Simulation summary

We ran r2SCAN meta-GGA on Zr4GeC2Sb (P-6m2) and found that its nearest-neighbour Zr–C distance is 2.33 Å, its nearest-neighbour Zr–Ge distance is 2.89 Å and its nearest-neighbour Zr–Sb distance is 3.02 Å.

We ran r2SCAN meta-GGA on Co2Si (Pnma) and found that its nearest-neighbour Co–Si distance is 2.27 Å.

We ran r2SCAN meta-GGA on Y5Ru2Pt (I4/mcm) and found that its closest Ru–Ru contact distance is 2.54 Å, its nearest-neighbour Y–Ru distance is 2.89 Å and its nearest-neighbour Y–Pt distance is 3.12 Å.

When Sc2MgIn3 (Cmmm) is calculated with r2SCAN meta-GGA, the nearest-neighbour Mg–In distance is 3.10 Å and the nearest-neighbour Sc–In distance is 3.10 Å.